Q: What does PBE give for AuSbS2 [C2/m]?
A: The mean distance from the S site to its 6 nearest neighbours is 2.826 Å.

Q: What does PBE give for Bi2CS [Cm]?
A: The mean distance from the S site to its 6 nearest neighbours is 2.983 Å.

Task: estimate the PBEsol result for SnGe3S4 [Cm].
Answer: mean distance from the S site to its 6 nearest neighbours 2.829 Å

Task: estimate the PBEsol result for ordered Mg0.6Zn0.4S [C2/m].
Answer: mean distance from the S site to its 6 nearest neighbours 2.560 Å